We ran rSCAN on Sc2CaHfO6 [R-3] (at 3 GPa) (remark: doubtful) and found that its average electron effective mass is 1.41 m₀. When ordered Mg0.375Zn0.625O [Pm] (+0.75% shear strain between [001] and [010]) is calculated with DFT-PBE (remark: doubtful: the differences between the cells may be largely numerical noise or rounding), the average electron effective mass is 0.24 m₀. When a 2D slab of Bi2Te2Se is calculated with r²SCAN+D3(BJ), the average electron effective mass is 0.11 m₀. We ran DFT (LDA) on Pb2AlNbO6 [Pmm2] (-1.5% biaxial strain in the (001) plane) (remark: doubtful) and found that its average electron effective mass is 0.86 m₀. When Zr3Si3N8 [P-6] is calculated with DFT-PBE, the average electron effective mass is 0.47 m₀. When tetragonal K2SnCl6 (-1.5% uniaxial strain along [001]) is calculated with rSCAN, the average electron effective mass is 0.60 m₀. We ran DFT-PBEsol on Pb4SnTe5 [C2/m] (+0.5% biaxial strain in the (100) plane) and found that its average electron effective mass is 0.12 m₀. When Sc2InAl2N5 [Immm] is calculated with DFT-r2SCAN, the average electron effective mass is 0.70 m₀. We ran DFT-r2SCAN on ScInN2 [C2/m] (+3% biaxial strain in the (001) plane) and found that its average electron effective mass is 0.18 m₀. We ran DFT-PBEsol on Ba3W2O9 [R-3c] and found that its average electron effective mass is 2.59 m₀. We ran DFT-r2SCAN on ordered In0.2Sc0.6Al0.2N [Cm] and found that its average electron effective mass is 0.51 m₀. When MgFBr [P63/mmc] (-1.2% uniaxial strain along [1-100]) is calculated with DFT-PBEsol, the average electron effective mass is 0.37 m₀.